According to RPBE ΔSCF on r2SCAN+rVV10 geometries, an N atom (in C6H19N2Si, which has no bond to the surface; bonded to H, 2 C and Si) of reacted SiMe2(NMe2)2 (turned into C6H19N2Si (with H from the slab, with no bond to the surface)) on Ru(0001), with a full layer of H in fcc hollows (coverage 0.99 per nm²) (remark: its lab check passed, but had no case like this; other products may be lower; the hole is probably overscreened in this small cell; a charge-transfer final state, so the main line may lie higher) has a core-level N 1s binding energy (from the Fermi level, calibrated to one measured line) of 401.91 eV.
According to r2SCAN molecular dynamics, the recoil ejection of Cl from the surface of initially bare Si(100), with buckled dimers (p(2×2)), then modified (added Cl: 6.8 per nm²) (kick along the outward normal to the Cl atom, which has 1 Cl-Si bond to the surface and is outermost, 1.18 nm² cell at 0 K, one trajectory after a recoil of 5.109 eV) has a kinetic energy of the Cl along the normal (at 10.13 fs) of 4.11 eV, a kinetic energy of the Cl along the normal (at 22.52 fs) of 2.72 eV, a kinetic energy of the Cl along the normal (at 38.03 fs) of 1.59 eV, a kinetic energy of the Cl along the normal (at 58.63 fs) of 0.84 eV and a kinetic energy of the Cl along the normal (at 82.47 fs) of 0.54 eV.
According to PBEsol ΔSCF on r2SCAN+rVV10 geometries, a Ga atom (in C2H6Ga; bonded to 2 C, and to O of the surface) of reacted GaMe3 (split into C2H6Ga (on O) and CH3 (on Si)) on CH3-terminated amorphous SiO2 (4.1 Si-CH3 nm⁻²) (coverage 0.69 per nm²) (remark: not checked against measurements; one small patch, and a learned potential made the glass; other products may be lower) has a core-level Ga 2p3/2 binding-energy shift (relative to Ga bonded to 3 C in gaseous GaMe3) of -0.09 eV.
According to HISS, self-trapped holes (a peroxide at charge +2) in amorphous InGaZnO4 (mean over sites at the top of the valence band) (remark: a learned potential made the glass; not checked against measurements, and a related check on crystals missed) has a transition level below conduction band (+2/0) of 2.15 eV and a transition level above valence band (+2/0) of 1.24 eV.
At the one-shot HSE06 on r2SCAN+rVV10 orbitals and geometries level, an isolated slab with 7 metal-atom layers built from bulk P42/nmc ZrO2 in the (100) orientation (indexed on a 3.6 × 3.6 × 5.2 Å cell, bare) (remark: not checked against measurements; the k-mesh can miss a band edge) shows an electron affinity (from the bulk band edge, mean of both faces) of 1.06 eV.
At the DFT (PBEsol) level, wurtzite-structure GaN with 16.7% of its cation sites occupied by Y ((0001) film at -1% biaxial strain, one quasi-random Ga40Y8N48 cell) (remark: not checked against measurements) shows an electromechanical coupling kt² of 3.7 %.
According to B2GP-PLYP-D3(BJ)//ωB97X-D3(BJ), the reaction ZrF(OH)2(g) + e⁻ → Zr(OH)2(g) + F⁻(g) (remark: not checked against measurements; a ground state's spin is unsure) has a thermochemical threshold energy at 0 K of 3.62 eV.
According to ωB97M(2)//PBE0-D3(BJ), the gas-phase reaction As(OEt)3 → AsH(OEt)2 + MeCHO (remark: not checked against measurements) has a reaction enthalpy at 298 K of 107.6 kJ/mol.
At the scalar-relativistic ωB97M-V level, an isolated system of one neutral beryllium atom and one neutral bismuth atom (lowest electronic state found, relative to the separate atoms) (remark: not checked against measurements) shows an interaction energy (0.15 Å apart) of 9531.4 eV, an interaction energy (0.2 Å apart) of 5326.8 eV, an interaction energy (0.25 Å apart) of 3323.2 eV, an interaction energy (0.3 Å apart) of 2206.1 eV, an interaction energy (0.35 Å apart) of 1513.7 eV and an interaction energy (0.4 Å apart) of 1070.3 eV.
According to HISS, a-In-Ga-O (In:Ga = 1:5) containing an O_i defect (at a site where it rests at charge 0 as a peroxide ion, with O bonded to Ga at 1.97 Å, Ga at 2.01 Å, and O bonded to Ga at 1.92 Å, Ga at 2.02 Å, Fermi level at the conduction band minimum, against ½O2) (remark: a learned potential made the glass; not checked against measurements, and a related check on crystals missed; one site in one model) has a formation energy (charge 0) of 0.94 eV and a formation energy (charge -2) of -2.60 eV.
At the transition-state theory on HSE06-D3(BJ)//r2SCAN+rVV10 level, methanesulfonic acid adsorbed on a-Si3N4 with an areal density of 4.3 per nm² for NH2 and 4.3 per nm² for NH (1.16 nm² cell, gas at 10 Pa) (remark: not checked against measurements; one patch of a glass that a learned potential made; the slab has a lower form) shows a log10 of the equilibrium fractional coverage by the intact molecule, ignoring reactions (250 °C) of -2.3.
At the rev-vdW-DF2 level, Ir(CH2CHCH2)(CO)2(a) → Ir(CH2CHCH2)(CO)(a) + CO(a) on the iridium (211) surface shows a Ir-C distance in the transition state (breaking bond) of 2.28 Å, a magnitude of the transition state's imaginary frequency (rigid slab) of 155 cm-1, a net Bader charge on the adsorbate in the transition state of -0.18 e and a zero-point correction to the forward barrier of -0.02 eV.
At the DFT (r2SCAN) level, the 9 non-hydroxyl O atoms (those within 4 Å of the defect) at interstitial H (charge -1; as a hydroxyl; nearest metals Zn at 2.3 Å, Zn at 2.4 Å, Zn at 2.4 Å, Zn at 2.5 Å and In at 2.8 Å) in a-In-Zn-O (cation ratio In:Zn = 1:5) (remark: not checked against measurements; a learned potential made the glass; it may ionize in a larger cell; metals trap two of the electrons, and in HSE06 such forms are almost never as stable as charge +1; without the cell's charged background, about 0.2 eV higher per unit of positive charge) shows a mean initial-state O 1s binding-energy shift (relative to the same atoms without the defect) of -0.14 eV.
According to rev-vdW-DF2//r2SCAN+rVV10, Ga(tBu)3 adsorbed on hydroxylated α-Al2O3(0001), with 15.3 bridging OH per nm² (coverage 0.73 per nm², intact) (remark: not checked against measurements) has an adsorption energy (negative if bound) of -0.79 eV.
According to optB88-vdW//rev-vdW-DF2, the reaction CHCCHCHC* → CCHCHC* + CH* on Mo/Si-terminated tetragonal MoSi2(110) (remark: the same calculation in rev-vdW-DF2 missed its lab check) has an activation barrier from the adsorbed reactant of 1.33 eV.
At the PBE0-D4//rev-vdW-DF2 level, solid Al2(dmae)2Cl4 (molecular crystal, space group P21/c, 2 formula units per primitive cell, hypothetical packing copied from the Ga analogue) (remark: the same calculation in rev-vdW-DF2 missed its lab check on differences between like compounds; melting and decomposition are ignored; this method overstates metal-organics' vapor pressures, on average over tenfold) shows a log10 of the vapor pressure in Pa (25 °C) of -7.2, a log10 of the vapor pressure in Pa (225 °C) of 2.0, a log10 of the vapor pressure in Pa (275 °C) of 3.3, a log10 of the vapor pressure in Pa (325 °C) of 4.3 and a sublimation temperature at a vapor pressure of 1 Torr of 502 K.
At the B2GP-PLYP-D3(BJ)//ωB97X-D3(BJ) level, the SnH(CF3)⁺ + H + 2e⁻ channel in electron ionization of gaseous SnH2(CF3) (remark: not checked against measurements) shows a thermochemical threshold energy at 0 K of 10.79 eV.
At the HSE06 on r2SCAN geometries level, an O atom (bonded to 4 In; 3.86 Å from the defect) at an O vacancy holding two H (charge 0; as two H on metals; the missing O was bonded to 4 In; nearest metals In at 1.8 Å, In at 2.4 Å, In at 2.5 Å, In at 3.1 Å and In at 3.7 Å) in a-In2O3 (remark: such values missed their lab check; a learned potential made the glass) shows a quadrupole coupling C_Q of ¹⁷O of -1.43 MHz.
According to LC-ωPBE-D3(BJ)/SMD//B3LYP-D4, the reaction HF + Si(OH)(AsH2)(SiH3)2 → SiF(OH)(AsH2)(SiH3) + SiH4 in aqueous solution (undissociated molecules at 1 mol/L in pure water, no explicit solvent) (remark: checked against only a few measurements; the continuum hydrates HF too weakly) has a Gibbs energy of reaction at 25 °C of -123.8 kJ/mol.
At the hybrid DFT (HSE06) level, wurtzite AlN with 12.5% Sr and 12.5% Ge on the cation sublattice (stress-free, one quasi-random Al36Sr6Ge6N48 cell) shows a static permittivity perpendicular to c (at fixed strain) of 9.25 and a static permittivity along c (at fixed strain) of 10.36.
According to HSE06 on r2SCAN geometries, an added copper atom in borosilicate glass with B:Si = 4:15 (charge -1, Fermi level at mid-gap, mean over cells' lowest sites) (remark: not checked against measurements; the glass is a bond-switching model) has a solution energy (against a free Cu atom) of 2.08 eV.
According to ωB97M-V without VV10//ωB97X-D3(BJ), gaseous ZnMe(nBu) (name: butyl(methyl)zinc) (remark: not checked against measurements) has a mean static electronic polarizability of 13.5 Å³.
According to B2GP-PLYP-D3(BJ)//ωB97X-D3(BJ), the gas-phase dissociative electron attachment e⁻ + AlMe2(NH2) → AlMe(NH2) + CH3⁻ (remark: not checked against measurements) has a thermochemical threshold energy at 0 K of 3.55 eV.
At the LDA on r2SCAN+rVV10 geometries level, a free-standing (011) film of 8 cation layers cut from polar orthorhombic (Pca21) HfO2 (polar axis c, with 1 H2O taken up on each face and 1 × (H⁺ taken off on the positive face and H⁺ added on the negative face) per 37 Å² cell) (remark: not checked against measurements) shows a surface energy (mean of both faces, relative to the crystal and free H2O at 0 K) of 0.87 J/m2, an energy relative to the bulk monoclinic (P21/c) phase and free H2O at 0 K of 301.9 meV per cation and an energy of the crystal that it was cut from relative to the bulk monoclinic (P21/c) phase of 48.6 meV per cation.
According to hybrid DFT (HSE06), an O vacancy with 2 La in place of 2 Hf beside it near the interface of amorphous HfO2 on amorphous In2O3 (1.0 Å into the amorphous HfO2 from interface 1) (remark: one site in one model; this method missed its lab check) has a transition level above valence band of amorphous In2O3 (+2/0) of 1.35 eV.
At the rev-vdW-DF2//r2SCAN+rVV10 level, the reaction [CH3O]* + Ru(tmm)(CO)3 → [CH3O]Ru(tmm)(CO)2* + CO (Ru(tmm)(CO)3 = tricarbonyl(trimethylenemethane)ruthenium) at a full inhibitor layer of trimethoxy(propyl)silane (bound by Si(nPr)(OMe)3 → SiC5H13O2* + CH3O*; 1.3 per nm²) on bare TiSi2(001) in the C54 phase (1.57 nm² cell) (remark: not checked against measurements; a higher saddle may lie on the way; a spectator ligand has slipped on or left its metal; an unconfirmed saddle; the slab has a lower form) shows a transition-state energy (relative to the separated reactants) of 0.49 eV and an activation barrier (from the adsorbed state) of 1.09 eV.
At the rev-vdW-DF2//r2SCAN+rVV10 level, a neutral S atom on Si's site in Si(110):H (1.25 nm² cell) (remark: r2SCAN+rVV10 missed its lab check) shows a segregation energy from the sixth atomic layer to the second atomic layer (negative if favourable) of 0.14 eV, a segregation energy from the sixth atomic layer to the third atomic layer (negative if favourable) of 0.06 eV, a segregation energy from the sixth atomic layer to the fourth atomic layer (negative if favourable) of 0.00 eV and a segregation energy from the sixth atomic layer to the top atomic layer, with that site's H gone to the gas as ½ H2 (negative if favourable) of -1.08 eV.
According to rev-vdW-DF2, CHCC* → CH* + C2* on Al/Rh-terminated RhAl(110) has a C-C distance in the transition state (breaking bond) of 2.03 Å, a magnitude of the transition state's imaginary frequency (rigid slab) of 447 cm-1, a net Bader charge on the adsorbate in the transition state of -1.72 e and a zero-point correction to the forward barrier of -0.07 eV.
According to DFT (r2SCAN), an interstitial F solute at the [1-10] Σ11 (113) symmetric tilt grain boundary in C1 CoSi2 (most stable site, one solute atom per 0.94 nm²) has a shortest F-Si distance from the solute of 1.74 Å and a Voronoi volume of the F solute of 12.9 Å³.
According to PBEsol on r2SCAN+rVV10 geometries, a nonpolar o-phase (Pbcn) Hf0.5Zr0.5O2 (111) film with 5 layers of metal ions and vacuum on both sides (indexed on a 4.9 × 5.7 × 5.2 Å cell, Hf and Zr in alternate planes, with 4 H2O taken up on each face per 48 Å² cell) (remark: not checked against measurements; some molecules are loosely bound and turn easily; sensitive to the arrangement of H) has a magnitude of the difference between its faces' vacuum levels of 0.74 eV.
At the ωB97X-D3(BJ) level, the gas-phase protolysis Ir(MeCp)(chd) + HI → Ir(chd)I + MeCpH (MeCpH: 1-methylcyclopentadiene, chd: 1,3-cyclohexadiene) shows an activation entropy at 298 K and 1 bar (from separated reactants, singlet path) of -151.9 J/(mol K) and a zero-point contribution to the activation enthalpy (from separated reactants, singlet path) of 11.3 kJ/mol.
According to DFT (r2SCAN), wurtzite AlN with Y on 33.3% of the cation sites (stress-free, one quasi-random Al32Y16N48 cell, uniform polarization reversal through the layered hexagonal structure) (remark: the same calculation in r2SCAN+rVV10 missed its lab check; real films switch at far lower fields) has an intrinsic coercive field from the path's steepest slope (forward) of 24.0 MV/cm and an intrinsic coercive field from the path's steepest slope (backward) of 26.2 MV/cm.